compound, space group, system, theory, remark, result
gaseous CuCl(CO)⁺, -, "doublet, cation of: carbonylchlorocopper", ωB97X-D3(BJ), -, Hirshfeld charge on the Cu atom 0.63 e; Hirshfeld charge on the Cl atom 0.14 e; Hirshfeld charge on the carbonyl ligand 0.23 e; Hirshfeld spin population on the Cu atom 0.27; Hirshfeld spin population on the Cl atom 0.72; Hirshfeld spin population on the carbonyl ligand 0.01
gaseous HfCl4(PMe3)⁻, -, "doublet, anion of: tetrachloro(trimethylphosphine)hafnium", ωB97X-D3(BJ), -, largest Cl-Hf-P angle 158 degrees
polar o-HfO2 with 6.25% of the cations replaced by Mg and 3.12% of the O sites left vacant as compensation, -, "fully relaxed, single Hf30Mg2O62 SQS", r²SCAN+rVV10, -, mean Bader charge of Mg 1.77 e; mean Bader charge of Hf 2.73 e; mean Bader charge of O -1.38 e
β-Si3N4, -, "(H_i–O_i) defect complex, total magnetic moment 1 μB for q = -2 and 0 μB for q = -3, metastable configuration at q = -3", HSE06, one charge is never the lowest (negative U); the pair isn't bound at some charges, transition level above valence band (-2/-3) 5.64 eV; transition level below conduction band (-2/-3) 0.12 eV
bare Ru(0001) versus amorphous SiO2 with 4.1 OH per nm², -, "initial uptake of bis(2,4-dimethylpentadienyl)ruthenium after the inhibitor aniline (100 Pa; a full layer wherever it stays), precursor at 10 Pa", transition-state theory on optB88-vdW//r²SCAN+rVV10 (no better than guessing on published processes), "r2SCAN+rVV10 missed its lab check on sticking probabilities; first steps on ideal surfaces, not a film's selectivity; one patch of a glass that a learned potential made; the limits are for a further step that takes 1 s or no time; the slab has a lower form; this approach missed its lab check on selectivity; uptake on Ru(0001) may be too high; uptake on SiO2 is rough", lower limit of log10 of the uptake rate on Ru(0001) over that on SiO2 (150 °C) -5.1; upper limit of log10 of the uptake rate on Ru(0001) over that on SiO2 (150 °C) 0.8
homogeneous gas reaction SiHCl3 + H → SiHCl2 + HCl (abstraction by H), -, -, transition-state theory with Eckart tunneling on r²SCAN-D4//ωB97X-D3(BJ), -, "log10 of the rate constant in cm³ molecule⁻¹ s⁻¹ (100 °C, high-pressure limit) -17.8; log10 of the rate constant in cm³ molecule⁻¹ s⁻¹ (200 °C, high-pressure limit) -16.3; log10 of the rate constant in cm³ molecule⁻¹ s⁻¹ (300 °C, high-pressure limit) -15.2; log10 of the rate constant in cm³ molecule⁻¹ s⁻¹ (400 °C, high-pressure limit) -14.5"
"Ru/o-Hf0.5Zr0.5O2/Ru stack in short circuit ((111)-oriented Pca2_1 film, (0001)-oriented metal)", -, "6 cation planes thick, ordered alloy, hcp Ru strained to fit the film, abrupt single-domain model, polarization counted from cubic fluorite, with 1/4 O removed for each outermost cation at its top interface, polarized toward the top interface", LDA on r²SCAN+rVV10 geometries, not checked against measurements, out-of-plane electric field in the film (negative if it opposes the polarization) 0.4 MV/cm
non-crystalline In-Zn oxide of metal composition In:Zn = 2:1, -, "H atom (neighbours In at 1.88 Å (which has 4 O), In at 2.00 Å (5 O); nearest O at 2.78 and 2.88 Å) at an O vacancy holding one H (charge +1; as H on metal; the missing O was bonded to 3 In; nearest metals In at 2.0 Å, In at 2.1 Å, In at 2.8 Å, In at 3.3 Å and In at 3.7 Å)", HSE06 on r²SCAN geometries, "such values missed their lab check, which had only other elements; a learned potential made the glass", quadrupole coupling C_Q of ²H 0.069 MHz; field-gradient asymmetry η 0.03
"P42/nmc-phase ZrO2 whose cation sites are 6.25% Ga and whose O sites are 1.56% vacant, the vacancies compensating the dopant", -, "epitaxially strained to the (001) plane of the polar phase at +1% biaxial strain, in its own lowest-energy orientation, single Zr30Ga2O63 SQS", r²SCAN, "the same calculation in r2SCAN+rVV10 missed its lab check; the tetragonal cell is distorted, and is tetragonal only on average; functionals disagree widely", "mean static permittivity (at fixed strain) 18.4; static permittivity normal to the film (at fixed strain, with its fourfold axis in the film's plane) 20.5; lowest principal static permittivity (at fixed strain) 14.8; middle principal static permittivity (at fixed strain) 19.4; highest principal static permittivity (at fixed strain) 21.0"
the gas-phase reaction Pd(acnac)2 → Pd(acnac) + acnac, -, acnac: 4-methylamino-3-penten-2-onato, PBE0-D3(BJ), -, Pd-N distance to the leaving ligand in the reactant 2.032 Å; Pd-O distance to the leaving ligand in the reactant 1.982 Å; total Wiberg-Mayer bond order to the leaving ligand 0.83; Bader charge on the leaving ligand in the reactant -0.44 e; electronic dissociation energy to unrelaxed fragments 439 kJ/mol
Al3Zr, No. 221, point defect Al_i, r²SCAN + defect scattering theory, not checked against measurements; another form may be the real one, residual resistivity in the dilute limit 13.8 μΩ cm per at.%
GaSb, -, point defect Mo_i, G0W0@r²SCAN + r²SCAN+rVV10 relaxation energies, "an unsure finite-size correction; a lower state may be missing; spin-orbit coupling matters here, and is left out; less sure for a partly filled d or f shell; not converged with the cell's size; not checked against measurements", transition level above valence band (+1/0) 0.39 eV
amorphous SiO2 surface at a coverage of 4.1 Si-CH3 groups per nm², -, "C atom (bonded to H, C and N; one of 2 alike) of intact adsorbed 1,3-dimethylimidazol-2-ylidene, 0.69 nm⁻² coverage", HSE06 ΔSCF on r²SCAN+rVV10 geometries, "not checked against measurements; one small patch, and a learned potential made the glass", "core-level C 1s binding-energy shift (relative to C bonded to H, C and N in gaseous IMe) 0.52 eV"
4H-SiC, -, "point defect Na_i, 4H, q = +1, n_def = 1×10²⁰ cm⁻³, without phonon-carrier scattering, isotropic average", HSE06 (partly with r²SCAN force constants) + T-matrix and Boltzmann transport, "the same calculation in r2SCAN missed its lab check on dopants that give free carriers; the defect's scattering is probably a little low; from a small supercell, whose images affect the defect strongly", lattice thermal conductivity at 200 K 592 W/(m K); lattice thermal conductivity at 400 K 214 W/(m K); lattice thermal conductivity at 600 K 134 W/(m K)
one In atom on free-standing pristine monolayer 1H-TaS2, -, -, r²SCAN+rVV10 on rev-vdW-DF2 geometries, "not checked against measurements; noisy, as this method makes the sheet falsely magnetic", barrier to pass through the sheet from where it lands 5.72 eV
amorphous InGaZnO_x (In/Ga/Zn molar ratio 3/1/1), -, "O atom (of a hydroxyl; neighbours Zn at 2.12 Å (which has 4 O), In at 2.22 Å (6 O), In at 2.23 Å (5 O); H at 0.975 Å; 0.97 Å from the defect) at interstitial H (charge +1; as a hydroxyl; nearest metals In at 2.5 Å, Zn at 2.6 Å, In at 2.8 Å, In at 2.8 Å and Zn at 2.8 Å)", LAK on r²SCAN geometries, such values missed their lab check; a learned potential made the glass; includes a lasting rearrangement of the glass, quadrupole coupling C_Q of ¹⁷O -6.34 MHz; field-gradient asymmetry η 0.20